Calculated properties

bare W(110), surface W atom (bonded to 10 W, and to F and Mo of the adsorbate; level with the adsorbate-free surface's top heavy atom; one of 2 alike) beside the adsorbed product of the step MoF6 → MoF5* + F*, coverage 0.88 per nm² | RPBE ΔSCF on r2SCAN+rVV10 geometries (remark: its lab check passed, but had no case like this; the product may have lower forms) | tungsten 4f7/2 electron binding energy below the Fermi level after calibration against a single experimental peak 31.26 eV | binding energy offset of the tungsten 4f7/2 photoemission peak from the substrate's own peak -0.14 eV